| crystal | system | functional | remark | result |
|---|---|---|---|---|
| unsupported 6-cation-layer Hf0.5Zr0.5O2 (-111) slab cleaved from the monoclinic P21/c phase | Hf and Zr in alternate planes, with 2 H2O taken up on each face per 44 Å² cell | one-shot HSE06 on r2SCAN+rVV10 orbitals and geometries | the same calculation in r2SCAN+rVV10 missed its lab check | E_surf (mean of both faces, relative to the crystal and free H2O at 0 K) 0.22 J/m²; ΔE per adsorbed H2O with respect to the clean film (negative when adsorption is favored) -1.182 eV |
| freestanding HfO2 membrane with (111) faces and 10 cation layers, derived from the polar oIII polymorph (Pca2_1) | polar axis c, with 4 H2O taken up on each face and 1 × (H⁺ taken off on the positive face and H⁺ added on the negative face) per 45 Å² cell | PBEsol on r2SCAN+rVV10 geometries | not checked against measurements | E_surf (mean of both faces, relative to the crystal and free H2O at 0 K) -0.41 J/m²; E_form from bulk monoclinic P21/c and free molecular H2O at 0 K 2.0 meV per cation; energy of the uncleaved crystal above the bulk monoclinic phase (space group P21/c) 60.0 meV per cation; H2O uptake energy per cell with respect to the clean slab (negative values favor uptake) -11.319 eV |